Simulation summary

tetragonal Fe₆Ge₂C (P4/mmm, No. 123) by r²SCAN → d(log moment)/d(log volume) 1.01, bulk modulus 149 GPa
orthorhombic ZrCo₆Zn₆ (Immm, No. 71) by r²SCAN → orbital-resolved DOS at EF for Zr 4d (eV⁻¹ per Zr atom) 0.99, orbital-resolved DOS at EF for Co 3d (eV⁻¹ per Co atom) 0.39, orbital-resolved DOS at EF for Zn 3d (eV⁻¹ per Zn atom) 0.009
cubic Cs₂NaAmF₆ (Fm3̄m, No. 225) by r²SCAN → magnetic moment on the americium atom 5.37 μB
tetragonal Mg₃Au₄In (P4/mmm, No. 123) by r²SCAN → CIE L* 94, a* coordinate in CIELAB color space -1, CIE b* 1, C*ab 1
orthorhombic CsRbPdI₄ (Pmmm, No. 47) by HSE → calculated band gap 1.83 eV
orthorhombic Nd₂Co₂Al (Immm, No. 71) by r²SCAN → electric field gradient Vzz at Co -3.29 ×10²¹ V/m², ηQ(Co) 0.50, modulus of the cobalt nuclear quadrupole coupling e²Qq/h 33.4 MHz, highest NQR transition frequency for Co 6.98 MHz, electric field gradient Vzz at Al 2.03 ×10²¹ V/m², ηQ(Al) 0.60
Mg2Ir (Cmcm) by r²SCAN → formation energy per atom -0.35 eV/atom
tetragonal La₅Ge₃F (I4/mcm, No. 140) by r²SCAN → nearest-neighbour bond length d(La–F) 2.50 angstrom, NN Ge–Ge separation 2.93 angstrom, nearest-neighbour bond length d(La–Ge) 3.12 angstrom
rhombohedral SrZnSbI (R3̄m, No. 166) by r2SCAN+rVV10 → electron effective mass 0.10 m_0
YAlSe3 (Cm) by r2SCAN+rVV10 → density of states effective mass for electrons 0.82 m_0, effective DOS Nc (T = 300 K) 1.9e+19 per cm³, energy difference between the first and second conduction bands 0.91 eV, effective mass (holes) 1.2 m_0, density-of-states mass md* for holes 1.8 m_0, effective DOS Nv (T = 300 K) 6e+19 per cm³
orthorhombic Y₂In₃Sn (Pmm2, No. 25) by r²SCAN → electric field gradient Vzz at Sn 3.82 ×10²¹ V/m², ηQ(Sn) 0.35
CuMn2O6 (P-31m) by r2SCAN+U → average partial charge on copper by Bader partitioning 1.44 e, average partial charge on manganese by Bader partitioning 2.02 e, average partial charge on oxygen by Bader partitioning -0.91 e
tetragonal Mn₃Ni₄Al (I4/mmm, No. 139) by r²SCAN → average partial charge on manganese by Bader partitioning 0.59 e, average partial charge on nickel by Bader partitioning -0.87 e, average partial charge on aluminum by Bader partitioning 1.71 e
Gd3PuB24 (P4/mmm) by r²SCAN → formation energy per atom -0.50 eV/atom
monoclinic Ac₂Fe₂Ge₂N (C2/m, No. 12) by r²SCAN → formation energy per atom -0.69 eV/atom
TlFe2Cl6 (C2) by r2SCAN+U+rVV10 → Tl 6s PDOS per atom integrated over occupied states 2.0, VBM-referenced center of mass of the occupied Tl 6s partial DOS -3.36 eV, Tl 6p PDOS per atom integrated over occupied states 0.7, Fe 3d PDOS per atom integrated over occupied states 6.0, VBM-referenced center of mass of the occupied Fe 3d partial DOS -4.84 eV, Cl 3p PDOS per atom integrated over occupied states 5.5